Compound  Symmetry  Method  Bulk modulus K [GPa]  observed
NbYCa2O6  P2_1/c  DFT-r2SCAN  151  -
Bi3In5  I4/mcm  DFT (LDA)  52  -
Pb2TeSe  R-3m  DFT-r2SCAN  46  -
ilmenite-type magnesium metagermanate  R-3  DFT-r2SCAN  188  bulk modulus = 187 GPa (ilmenite structure, isothermal, pressure derivative assumed 4, static compression)
Al6Fe5Mn  P4/mmm  DFT-r2SCAN  133  -
CrAlMgO4 spinel  Imma  r2SCAN+U  193  -
AuRhTa6  Pm-3  DFT-r2SCAN  227  -
ZnCdHg2S4  I-42m  DFT-r2SCAN  64  -
ScNiSn  P-62m  DFT-r2SCAN  115  -
Sr4NiZn3  Pmm2  DFT-r2SCAN  27  -
Ba6O5  C2/m  DFT-r2SCAN  52  -
AlCuTm  P-62m  DFT-r2SCAN  95  -
Fe3Zr2Si  P6_3/mmc  DFT-r2SCAN  146  -
AlZnGd3S7  P6_3  DFT-r2SCAN  57  -
Ag2Au3Zn3  Immm  DFT-PBEsol  137  -
BaSrPb2O6  Pmn21  DFT-r2SCAN  119  -